Computed values

r2SCAN+rVV10 gives 1T-HfSe₂ (under +1.8% shear between [11̄00] and [112̄0]) a mean distance to the nearest neighbour of 2.658 Å, a shortest distance from Se to its first shell of neighbours of 2.658 Å and a longest distance from Se to its first shell of neighbours of 2.674 Å.
DFT (r2SCAN) gives Ti₄CAs₂N (No. 164) (in the Ti₄CSb₂N lattice) a mean distance to the nearest neighbour of 2.338 Å and a mean distance from the As site to its 12 nearest neighbours of 3.024 Å.
DFT (r2SCAN) predicts that MgGa₂SiP₄ (No. 121) (in the MgGa₂SiAs₄ lattice) has a mean distance to the nearest neighbour of 2.399 Å and a mean distance from the P site to its 4 nearest neighbours of 2.472 Å.
DFT (r2SCAN) gives BaAg₂Se₂ (No. 139) (in the BaAg₂S₂ lattice) a mean distance to the nearest neighbour of 2.830 Å and a mean distance from the Se site to its 4 nearest neighbours of 2.709 Å.
DFT (r2SCAN) gives YNi₂GeP (No. 107) (in the YRu₂GeP lattice) a mean distance to the nearest neighbour of 2.495 Å and a mean distance from the Ni site to its 4 nearest neighbours of 2.359 Å.
DFT (r2SCAN) gives Ca₂CuIn (No. 123) (in the Ca₂AgIn lattice) a mean distance to the nearest neighbour of 3.212 Å and a mean distance from the Cu site to its 8 nearest neighbours of 3.150 Å.
DFT (r2SCAN) gives NbC (No. 63) (in the NbB lattice) a mean distance to the nearest neighbour of 2.076 Å and a mean distance from the C site to its 2 nearest neighbours of 2.182 Å.
r2SCAN+D3(BJ) predicts that AtCl₃ (No. 36) (under +1.8% shear between [100] and [001]) has a mean distance to the nearest neighbour of 2.534 Å, a shortest distance from At to its first shell of neighbours of 2.459 Å and a longest distance from At to its first shell of neighbours of 2.772 Å.